{"compound": "CsNa2TlCl4", "space_group": "P2/m", "method": "DFT-r2SCAN", "remark": "doubtful", "electron band mass [m₀]": 1.15}
{"compound": "Al2SeS", "space_group": "Cm", "method": "r2SCAN+rVV10", "electron band mass [m₀]": 0.47}
{"compound": "YAgSSe", "space_group": "R-3m", "method": "DFT-PBEsol", "electron band mass [m₀]": 0.30}
{"compound": "TiSi3C4", "space_group": "R3m", "method": "OFR2", "electron band mass [m₀]": 0.87}
{"compound": "Sn4S7Te", "space_group": "R3m", "method": "r2SCAN+SOC", "electron band mass [m₀]": 0.40}
{"compound": "Li2ZnIn2Se4S", "space_group": "Cm", "method": "DFT-PBEsol", "electron band mass [m₀]": 0.17}
{"compound": "strontium hafnium zirconium oxide Sr2HfZr2O8", "space_group": "C2/m", "method": "EV93", "electron band mass [m₀]": 1.50}
{"compound": "ruthenium arsenide RuAs4", "space_group": "P-1", "method": "DFT-PBEsol", "electron band mass [m₀]": 0.39}
{"compound": "SnGe4SiN8", "space_group": "R3m", "method": "DFT-r2SCAN", "electron band mass [m₀]": 0.40}
{"compound": "sodium zinc phosphide Na4ZnP2", "space_group": "R-3m", "method": "SCAN", "electron band mass [m₀]": 0.23}
{"compound": "Zn2Cd2STe3", "space_group": "C2", "method": "r2SCAN+D4+SOC", "electron band mass [m₀]": 0.11}
{"compound": "rubidium potassium selenide RbKSe5", "space_group": "Cm", "method": "DFT-PBEsol", "electron band mass [m₀]": 0.32}
{"compound": "CuIrGeS4", "space_group": "Imma", "method": "DFT-r2SCAN", "electron band mass [m₀]": 0.43}
{"compound": "CdSiSb2", "space_group": "I-42d", "method": "TASK", "electron band mass [m₀]": 0.06}
{"compound": "Sc2Se2Te", "space_group": "Immm", "method": "DFT-r2SCAN", "electron band mass [m₀]": 0.59}
{"compound": "scandium indium gallium nitride Sc2InGa2N5", "space_group": "C2/m", "method": "DFT-r2SCAN", "electron band mass [m₀]": 0.59}
{"compound": "Ge2TeS2Se", "space_group": "Cm", "method": "HSE06+D3(BJ)", "electron band mass [m₀]": 0.46}
{"compound": "KLiBe2Bi2", "space_group": "P-3m1", "method": "DFT-PBEsol", "electron band mass [m₀]": 0.09}
{"compound": "yttrium scandium indium nitride YSc2InN4", "space_group": "Pmmm", "method": "TM", "electron band mass [m₀]": 0.30}
{"compound": "CsKIn2O2", "space_group": "Cm", "method": "DFT-r2SCAN", "electron band mass [m₀]": 0.51}
{"compound": "La3LuSe4F4", "space_group": "Imm2", "method": "rev-vdW-DF2", "electron band mass [m₀]": 2.23}
{"compound": "palladium arsenide PdAs2", "space_group": "C2/c", "method": "DFT (LDA)", "remark": "doubtful: the gap is so narrow that the bands may be inverted", "electron band mass [m₀]": 0.10}
{"compound": "KAlSeTe", "space_group": "I2_12_12_1", "method": "SOGGA", "electron band mass [m₀]": 0.24}
{"compound": "K2AsF5", "space_group": "I4mm", "method": "DFT (LDA)", "electron band mass [m₀]": 1.12}